Simulation summary

## Hf4Si2AsPTe4 (space group I-42m)
HSE06+D3(BJ) results
formation energy: -1.0 eV per atom

## TaIrCoAl (space group P4mm)
LDA results
formation energy: -0.6 eV per atom